Simulation summary

4H-SiC(11-20) + 11.2 HCl/nm² (adsorbed on the bare surface), 1.07 nm² surface cell
functional: r2SCAN+rVV10
remark: a rebuilt layer, which a real surface needn't reach; from a provisional projection
mean ICOHP of the intact back bonds to Si before the modification (surface C bonded to 1 H of the added atoms): -8.21 eV
mean ICOHP of the intact back bonds to Si after the modification (surface C bonded to 1 H of the added atoms): -7.36 eV